MS2 run on orthorhombic Cu2GeSe3 (Imm2) finished: DOS within ~0.2 eV of EF = 0.131 states/eV per atom
r2SCAN+D3(BJ) run on ZrTiSe4 (P2/m), (100) in-plane biaxial strain of -0.75% (remark: doubtful) finished: DOS within ~0.2 eV of EF = 0.084 states/eV per atom
GGA-PBE run on Sc2PtGa (Fm-3m) finished: average volume per atom = 18.6 Å^3/atom
revPBE+SOC run on fcc palladium, (001) in-plane biaxial strain of -2% finished: DOS within ~0.2 eV of EF = 1.992 states/eV per atom, mean carrier speed at the Fermi energy = 2.960 10⁵ m/s